Calculated properties

PBE gives an Al$_{Sn}$ center in CdSnO$_3$ (No. 155) (1 in 6) a total magnetic moment per cell of 1 μ_B and a largest single-site spin moment (m$_{max}$) of 0.098 μ_B.
LAK gives Sr$_4$HfZrTi$_2$O$_{12}$ (No. 139) a CBM effective mass of 0.76 m_e.
PBEsol gives an Al$_{Ge}$ center in BaPbGe$_2$O$_6$ (No. 123) (12.5% Al) a lattice parameter a of 5.475 Å, a c-axis lattice parameter of 3.883 Å, an average of the 6 shortest interatomic distances from the doping site of 1.967 Å and a lattice volume change on a per-atom basis of -0.416 %.
PW91 gives an atomically thin sheet of PdNb$_2$Se$_6$ a WF of 5.24 eV.
PW91 gives Pt$_2$Si$_3$(0001) surface (No. 194) (18.0 Å film) a WF of 4.32 eV.
r2SCAN gives a film with its surfaces parallel to the (101) planes of NiFe (about 10 Å thick ({111} on the underlying cubic axes), with Mn for the outermost Fe) a net spin moment of 1.97 μB/atom.
PBE predicts that MoGeSi (No. 107) has a formation energy of -0.30 eV/atom.
r2SCAN gives SnSi$_3$ (No. 115) a theoretical largest energy gap near the Fermi level of 0.392 eV and a theoretical HOMO-LUMO gap of 0.392 eV.